DFT-PBEsol run on Ru2RhCoAl4 intermetallic (R3m, #160), (11-20) slab, t_film = 10.4 Å finished: mean distance to the closest neighbouring atom = 2.505 Å, film thickness (nucleus to nucleus) = 8.355 Å, minimum distance between any two atoms = 2.457 Å
DFT-r2SCAN run on SrMg6La5 intermetallic (Immm, #71), (001) slab, t_film = 8.4 Å finished: mean distance to the closest neighbouring atom = 3.404 Å, film thickness (nucleus to nucleus) = 5.621 Å, minimum distance between any two atoms = 3.373 Å
DFT-r2SCAN run on palladium nickel nitride Pd2Ni6N (Fm-3m, #225), (111) slab, t_film = 12.7 Å finished: mean distance to the closest neighbouring atom = 2.025 Å, film thickness (nucleus to nucleus) = 10.78 Å, minimum distance between any two atoms = 1.841 Å
DFT-PBEsol run on Sr3CaZn2 intermetallic, film with its surfaces parallel to the (110) planes, approximately 8 Å thick, with Y on the outermost Ca sites finished: mean distance to the closest neighbouring atom = 3.132 Å, vertical distance between the top and bottom atoms = 5.828 Å, dNN between a substituted site and the rest of the film = 2.859 Å
DFT-PBEsol run on rhenium iron phosphide ReFeP (Pnma, #62), (010) slab, t_film = 7.5 Å finished: mean distance to the closest neighbouring atom = 2.236 Å, film thickness (nucleus to nucleus) = 5.783 Å, minimum distance between any two atoms = 2.167 Å
DFT-r2SCAN run on Ni6ZnGa8 intermetallic (R-3, #148), (0001) slab, t_film = 9.7 Å finished: mean distance to the closest neighbouring atom = 2.404 Å, film thickness (nucleus to nucleus) = 8.152 Å, minimum distance between any two atoms = 2.393 Å
DFT-r2SCAN run on strontium zinc antimonide SrZnSb2 (I4/mmm, #139), (100) slab, t_film = 6.5 Å finished: mean distance to the closest neighbouring atom = 2.924 Å, film thickness (nucleus to nucleus) = 4.888 Å, minimum distance between any two atoms = 2.595 Å
DFT-r2SCAN run on barium indium germanide Ba3In2Ge2 (Immm, #71), (100) slab, t_film = 4.5 Å finished: mean distance to the closest neighbouring atom = 2.979 Å, film thickness (nucleus to nucleus) = 3.921 Å, minimum distance between any two atoms = 2.588 Å
DFT-HSE06 run on scandium indium gallium nitride ScIn3GaN5 (R3m, #160), (11-20) slab, t_film = 3.4 Å finished: mean distance to the closest neighbouring atom = 1.952 Å, film thickness (nucleus to nucleus) = 2.004 Å, minimum distance between any two atoms = 1.828 Å
DFT-PBEsol run on barium iridium oxide Ba3IrO6, film with its surfaces parallel to the (010) planes, film thickness ~12 Å, plane indexed on the ordered lattice, S replacing the outermost O atoms finished: mean distance to the closest neighbouring atom = 2.151 Å, vertical distance between the top and bottom atoms = 13.06 Å, dNN between a substituted site and the rest of the film = 2.350 Å
DFT-r2SCAN run on scandium tungsten carbide Sc2W2C3 (C2/m, #12), (001) slab, t_film = 10.3 Å finished: mean distance to the closest neighbouring atom = 2.085 Å, film thickness (nucleus to nucleus) = 8.466 Å, minimum distance between any two atoms = 1.919 Å
DFT-r2SCAN run on ZrTa5Nb4 intermetallic (P4/mmm, #123), (101) slab, t_film = 9.7 Å finished: mean distance to the closest neighbouring atom = 2.760 Å, film thickness (nucleus to nucleus) = 8.703 Å, minimum distance between any two atoms = 2.632 Å
DFT-HSE06 run on PbZrO3 (PZO) (P21/c, #14), (010) slab, t_film = 11.1 Å finished: mean distance to the closest neighbouring atom = 2.062 Å, film thickness (nucleus to nucleus) = 10.18 Å, minimum distance between any two atoms = 1.930 Å
DFT-HSE06 run on Cd3S2Te (P3m1, #156), (11-20) slab, t_film = 4.3 Å finished: mean distance to the closest neighbouring atom = 2.514 Å, film thickness (nucleus to nucleus) = 3.162 Å, minimum distance between any two atoms = 2.459 Å
DFT-r2SCAN run on Ba2ZnSn intermetallic (P21/m, #11), (010) slab, t_film = 7.2 Å finished: mean distance to the closest neighbouring atom = 3.163 Å, film thickness (nucleus to nucleus) = 4.957 Å, minimum distance between any two atoms = 2.855 Å
DFT-r2SCAN run on Y3PtZn2 intermetallic (P-3m1, #164), (10-10) slab, t_film = 8.5 Å finished: mean distance to the closest neighbouring atom = 2.900 Å, film thickness (nucleus to nucleus) = 7.341 Å, minimum distance between any two atoms = 2.800 Å
DFT-PBEsol run on CrRh2 intermetallic, film with its surfaces parallel to the (010) planes, thickness ≈ 14 Å, indexed as {10-10} in the underlying hexagonal cell, Ni substituted for the outermost Rh finished: mean distance to the closest neighbouring atom = 2.549 Å, vertical distance between the top and bottom atoms = 11.80 Å, dNN between a substituted site and the rest of the film = 2.484 Å
DFT-r2SCAN run on ScCo2BSi (I4mm), (100) surface, 5.4 Å film finished: mean distance to the closest neighbouring atom = 2.139 Å, film thickness (nucleus to nucleus) = 3.976 Å, minimum distance between any two atoms = 1.929 Å
DFT-r2SCAN run on Ca2Pd2Bi (C2/c), (100) surface, 19.4 Å film finished: mean distance to the closest neighbouring atom = 2.800 Å, film thickness (nucleus to nucleus) = 17.58 Å, minimum distance between any two atoms = 2.675 Å
DFT-r2SCAN run on Pt2Ni8Ga intermetallic (C2/m, #12), (110) slab, t_film = 10.4 Å finished: mean distance to the closest neighbouring atom = 2.436 Å, film thickness (nucleus to nucleus) = 9.681 Å, minimum distance between any two atoms = 2.324 Å
DFT-r2SCAN run on CoPt2 (I4/mmm), (100) surface, 6.7 Å film finished: mean distance to the closest neighbouring atom = 2.504 Å, film thickness (nucleus to nucleus) = 5.271 Å, minimum distance between any two atoms = 2.393 Å
DFT-r2SCAN run on rubidium molybdenum selenide RbMo3Se3 (P63/m, #176), (0001) slab, t_film = 8.9 Å finished: mean distance to the closest neighbouring atom = 2.690 Å, film thickness (nucleus to nucleus) = 6.814 Å, minimum distance between any two atoms = 2.415 Å
DFT-HSE06 run on AsCuGa2Se2 (Cmc21, #36), (010) slab, t_film = 10.3 Å finished: mean distance to the closest neighbouring atom = 2.385 Å, film thickness (nucleus to nucleus) = 8.657 Å, minimum distance between any two atoms = 2.337 Å
DFT-PBEsol run on magnesium indium arsenide MgIn2As2, film with its surfaces parallel to the (10-10) planes, film thickness ~10 Å, plane indexed on the ordered lattice, Ga replacing the outermost In atoms finished: mean distance to the closest neighbouring atom = 2.643 Å, vertical distance between the top and bottom atoms = 10.05 Å, dNN between a substituted site and the rest of the film = 2.548 Å
DFT-r2SCAN run on Ca2Ir2GaAl intermetallic (C2/c, #15), (001) slab, t_film = 8.3 Å finished: mean distance to the closest neighbouring atom = 2.636 Å, film thickness (nucleus to nucleus) = 6.376 Å, minimum distance between any two atoms = 2.412 Å
DFT-r2SCAN run on CoGe2 (cobalt digermanide) (I4/mcm, #140), (101) slab, t_film = 5.6 Å finished: mean distance to the closest neighbouring atom = 2.390 Å, film thickness (nucleus to nucleus) = 4.295 Å, minimum distance between any two atoms = 2.378 Å
DFT-r2SCAN run on rhodium nickel silicide Rh4NiSi2 (R-3m, #166), (0001) slab, t_film = 13.1 Å finished: mean distance to the closest neighbouring atom = 2.438 Å, film thickness (nucleus to nucleus) = 11.47 Å, minimum distance between any two atoms = 2.411 Å
r²SCAN+rVV10 run on SeTe3W2 (Cm, #8), 2D slab, 3-layer slab finished: mean distance to the closest neighbouring atom = 2.628 Å, vertical distance between the top and bottom atoms = 17.76 Å, average interlayer spacing = 7.039 Å
DFT-r2SCAN run on AuCu intermetallic (Pm-3m, #221), (110) slab, t_film = 6.5 Å finished: mean distance to the closest neighbouring atom = 2.644 Å, film thickness (nucleus to nucleus) = 4.325 Å, minimum distance between any two atoms = 2.636 Å
DFT-PBEsol run on FeCo4 (I4/m), (110) surface, 13.2 Å film finished: mean distance to the closest neighbouring atom = 2.366 Å, film thickness (nucleus to nucleus) = 12.09 Å, minimum distance between any two atoms = 2.293 Å
DFT-r2SCAN run on LaHf2Ir2 intermetallic (I4/mmm, #139), (100) slab, t_film = 6.7 Å finished: mean distance to the closest neighbouring atom = 2.724 Å, film thickness (nucleus to nucleus) = 4.461 Å, minimum distance between any two atoms = 2.523 Å
DFT-PBEsol run on Hf5AlPb2 intermetallic, film with its surfaces parallel to the (101) planes, approximately 7 Å thick, with Sn on the outermost Pb sites finished: mean distance to the closest neighbouring atom = 2.860 Å, vertical distance between the top and bottom atoms = 6.277 Å, dNN between a substituted site and the rest of the film = 2.918 Å